Hf3Zr2Sn2 [C2/m] by r²SCAN → 5d-projected electron count per Hf site in the occupied bands 3.1, DOS-weighted average of E − E_F over occupied Hf 5d states -1.69 eV, 4d-projected electron count per Zr site in the occupied bands 3.1, DOS-weighted average of E − E_F over occupied Zr 4d states -1.62 eV, 5s-projected electron count per Sn site in the occupied bands 1.3, DOS-weighted average of E − E_F over occupied Sn 5s states -8.17 eV
Sr4TeSe3 [P2/c] by r2SCAN+rVV10 → hole effective mass at 5° from the c axis 0.63 m_0, hole effective mass at 5 degrees from the direction perpendicular to the bc plane 0.92 m_0, m*_h,b 1.0 m_0
yttrium cobalt gallium germanide Y2CoGa4Ge2 [I4/mmm] by r²SCAN → Im ε_inter at ħω = 3 eV 21, Im ε_inter at ħω = 5 eV 10
CaAg3Zn2 intermetallic [P63/mmc] by r²SCAN → wavelength at the reflectance minimum 410 nm, dip reflectance 38 %